Calculated properties

## InBi (indium monobismuthide) (P4/nmm)
r2SCAN, for the best-conducting or the mean polarisation results
remark: above a zero of ε1 at 0.53 eV that is too damped to count
lowest plasmon energy (best-conducting or mean polarization): 11.52 eV